Calculated properties

| Crystal | Case | Theory | Remark | ΔW_sep per solute atom (Rice-Wang), solute at the most stable site of either fracture surface, negative for embrittlement [eV] |
|---|---|---|---|---|
| bcc Mo Σ13 (431)[-111] symmetric tilt grain boundary containing W | one solute atom per 1.01 nm² | RPBE | only its sign in r2SCAN was checked against measurements | -0.01 |